- CO2 (C2221): PBE (remark: doubtful) hole effective mass mh* harmonically averaged over directions 2.418 m_0
- tetragonal RbLaHf₂O₆ (P4/mmm): PBE (remark: doubtful) hole effective mass mh* harmonically averaged over directions 1.676 m_0
- rock salt rubidium bromide, [001] axis strained uniaxially by -3%: PBEsol hole effective mass mh* harmonically averaged over directions 1.220 m_0, total energy per atom referenced to zero strain 4.265 meV per atom, uniaxial stress (+ tensile, − compressive) -1.207 GPa
- In2Ga3AsN4 (P1), +0.8% uniaxial strain along [001]: PBEsol (remark: doubtful: the gap is so narrow that the bands may be inverted) hole effective mass mh* harmonically averaged over directions 0.085 m_0
- rhombohedral LuAgF₄ (R3̄m): optB88-vdW (remark: doubtful) hole effective mass mh* harmonically averaged over directions 4.275 m_0
- monoclinic Mg₂Zn₅O₇ (Cm), +2.4% (001) biaxial strain, out-of-plane dimension fixed: PBEsol hole effective mass mh* harmonically averaged over directions 0.610 m_0, total energy per atom referenced to zero strain 12.27 meV per atom, average in-plane stress (tensile positive) 6.902 GPa
- CuAu-type InGaP₂, using the InAlP₂ cell parameters: revTPSS hole effective mass mh* harmonically averaged over directions 0.170 m_0
- rhombohedral Na₂SnMoO₆ (R3̄): PBEsol hole effective mass mh* harmonically averaged over directions 3.078 m_0, Hill-averaged shear modulus GH 47.54 GPa, Young's modulus (Voigt–Reuss–Hill average) 128.0 GPa, C11 250.4 GPa, C12 89.22 GPa
- Sn₄S₂SeTe, two-dimensional crystal, using the Ge₄S₂SeTe cell parameters: PBE hole effective mass mh* harmonically averaged over directions 0.176 m_0
- monoclinic HfZrTi₂O₈ (C2/m), +0.5% equibiaxial strain in (100): LAK hole effective mass mh* harmonically averaged over directions 1.970 m_0
- rhombohedral LuAl₂GaO₆ (R3): PBE+D3(BJ) hole effective mass mh* harmonically averaged over directions 1.942 m_0
- tetragonal CaZn₃O₄ (I4̄2m), [100] axis strained uniaxially by +0.5%: PBEsol hole effective mass mh* harmonically averaged over directions 1.050 m_0, total energy per atom referenced to zero strain 0.040 meV per atom, uniaxial stress (+ tensile, − compressive) 0.236 GPa
- CdI2-type hafnium disulfide, [11̄00] axis strained uniaxially by +1%: LDA hole effective mass mh* harmonically averaged over directions 0.624 m_0
- trigonal Mg₃Cd₃SeTe₅ (P3m1), under +4.5% shear between [112̄0] and [11̄00]: PBE hole effective mass mh* harmonically averaged over directions 0.304 m_0, total energy per atom referenced to zero strain 2.726 meV per atom, τ 0.570 GPa
- chalcopyrite cadmium silicon arsenide: AM05 hole effective mass mh* harmonically averaged over directions 0.106 m_0
- rock-salt ZnO (Fm-3m): r2SCAN hole effective mass mh* harmonically averaged over directions 0.779 m_0 [experiment: ZnO (P63mc): hole mass 0.59 m_e (overall value)]